Simulation summary

compound	space group	functional	result
Cs1 Nb2 P1 S10	Pc	r²SCAN+rVV10	mean net atomic charge of Cs from Bader analysis 0.85 e; mean net atomic charge of Nb from Bader analysis 1.72 e; mean net atomic charge of P from Bader analysis 1.70 e; mean net atomic charge of S from Bader analysis -0.60 e
Ca1 Ga4 Pt1	Cmcm	r²SCAN	mean net atomic charge of Ca from Bader analysis 1.36 e; mean net atomic charge of Pt from Bader analysis -1.53 e; mean net atomic charge of Ga from Bader analysis 0.04 e
Fe2 V3 W1	Cmmm	r²SCAN	mean net atomic charge of V from Bader analysis 0.78 e; mean net atomic charge of W from Bader analysis -0.94 e; mean net atomic charge of Fe from Bader analysis -0.69 e
Sr2Pd4InAs3	P-4m2	r²SCAN	mean net atomic charge of Sr from Bader analysis 1.42 e; mean net atomic charge of Pd from Bader analysis -0.49 e; mean net atomic charge of In from Bader analysis 0.46 e; mean net atomic charge of As from Bader analysis -0.44 e
PbGeO3	Pm-3m	r²SCAN	mean net atomic charge of Pb from Bader analysis 1.46 e; mean net atomic charge of Ge from Bader analysis 2.55 e; mean net atomic charge of O from Bader analysis -1.34 e
Li1 O5 P1 Te1	P-1	r²SCAN	mean net atomic charge of Li from Bader analysis 0.92 e; mean net atomic charge of P from Bader analysis 3.88 e; mean net atomic charge of Te from Bader analysis 2.52 e; mean net atomic charge of O from Bader analysis -1.46 e
Sc1 Te4 Y2	C2/m	r²SCAN+rVV10	mean net atomic charge of Y from Bader analysis 1.79 e; mean net atomic charge of Sc from Bader analysis 1.55 e; mean net atomic charge of Te from Bader analysis -1.28 e
Ca1 N1 Pt1	P42/mmc	r²SCAN	mean net atomic charge of Ca from Bader analysis 1.49 e; mean net atomic charge of Pt from Bader analysis -0.17 e; mean net atomic charge of N from Bader analysis -1.32 e
Cs6 O5 Pb2	P-1	r²SCAN+rVV10	mean net atomic charge of Cs from Bader analysis 0.78 e; mean net atomic charge of Pb from Bader analysis 0.95 e; mean net atomic charge of O from Bader analysis -1.32 e
Bi2 Cl1 Rh1 S4	C2/m	r²SCAN+rVV10	mean net atomic charge of Bi from Bader analysis 1.40 e; mean net atomic charge of Rh from Bader analysis 0.62 e; mean net atomic charge of S from Bader analysis -0.68 e; mean net atomic charge of Cl from Bader analysis -0.69 e
Fe1 Pa2 Pt3 Si4	P-4m2	r²SCAN	mean net atomic charge of Pa from Bader analysis 1.82 e; mean net atomic charge of Fe from Bader analysis -0.18 e; mean net atomic charge of Pt from Bader analysis -2.20 e; mean net atomic charge of Si from Bader analysis 0.78 e
Ca2 Ru2 Zn15	R-3m	r²SCAN	mean net atomic charge of Ca from Bader analysis 1.38 e; mean net atomic charge of Ru from Bader analysis -0.51 e; mean net atomic charge of Zn from Bader analysis -0.12 e